{"formula": "clean Co(0001) surface", "case": "surface Co atom (bonded to 9 Co, and to Mo of the adsorbate; level with the adsorbate-free surface's top heavy atom) beside reacted MoO2Cl2 (split into ClMoO2 (on Co) and Cl (on Co)), surface concentration Γ = 1.19 nm⁻²", "xc": "RPBE ΔSCF on r2SCAN+rVV10 geometries", "remark": "its lab check passed, but had no case like this; other products may be lower; about the mean of a spin-split line", "Co 2p3/2 CLS relative to the substrate component [eV]": 0.11}
{"formula": "clean CoSi2(111) surface with Si–Co–Si trilayer termination", "case": "surface Co atom (bonded to H and 7 Si; 0.5 Å below the adsorbate-free surface's top heavy atom) beside reacted SiHMe3 (split into C3H9Si (on Co) and H (on Co and Si)), surface concentration Γ = 0.91 nm⁻²", "xc": "PBEsol ΔSCF on r2SCAN+rVV10 geometries", "remark": "its lab check passed, but had no case like this; other products may be lower", "Co 2p3/2 CLS relative to the substrate component [eV]": -0.10}